DFT results

At the r2SCAN+D3(BJ)-ATM level, a (001)-oriented YSc<sub>2</sub>N<sub>3</sub> surface (Cmcm) (11.7 Å film) shows an electron affinity of 2.9 eV. At the GGA-PBE level, a (001)-oriented β-TaNO surface (7.7 Å film) shows an electron affinity of 4.9 eV. At the DFT-LDA level, an isolated sheet of In<sub>4</sub>Te<sub>3</sub>S (remark: doubtful) shows an electron affinity of 3.8 eV. Experimentally, InAs (zincblende, F-43m) has an electron affinity of 4.9 eV (298 K). According to r2SCAN meta-GGA, the (001) surface of InAs (Pa-3) (11.3 Å film) has an electron affinity of 4.4 eV. In the lab, SnO2 (P42/mnm) shows an electron affinity of 5 eV. At the GGA-PBE level, a (001)-oriented α-PbO2-type SnO<sub>2</sub> surface (10.5 Å film) shows an electron affinity of 6.6 eV. According to r2SCAN meta-GGA, a (110)-oriented cubic SrF<sub>2</sub> surface (16.3 Å film) has an electron affinity of 0.5 eV. At the PBE+D3(BJ) level, a sheet of Bi2Sb2S3Te3 (Cm) (2 layers) shows an electron affinity of 4.6 eV. Experimentally, the (10-10) surface of ZnO (P63mc) has an electron affinity of 4.6 eV (single crystal, (10-10) face, sputtered and annealed, extrapolated to time zero after annealing, ARUPS). At the PBE0@PBE level, a (10-10)-oriented ZnO surface (8.5 Å film) shows an electron affinity of 4.4 eV.